First-principles data

crystal	symmetry	lab value	functional	density [g/cm³]	energy above competing phases [meV/atom]	cohesive energy [eV/atom]
CuGaGe₂P₄	Pc, No. 7	-	r2SCAN meta-GGA	4.32	13	3.74
Ba₂S₃Zn	Pnma, No. 62	density 4.5 g/cm³ (orthorhombic, experimental)	r2SCAN meta-GGA	4.49	-15	4.35